First-principles data

crystal  system  theory  electronic density of states near the Fermi level (within about 0.2 eV) [states/eV per atom]
ε-InAu₃ (100)  4.7 Å thick film  DFT (LDA)  0.360